DFT results

SrMg6Zn4 (P-6m2), neutral zinc vacancy (8-fold site), 33-atom cell, μi = μi(pure element); r2SCAN; E_form 1.11 eV